Q: What does HSE06@PBE give for Ruddlesden-Popper Ba2ZrO4 in I4/mmm?
A: The theoretical lowest direct band-gap energy E_dir is 5.131 eV.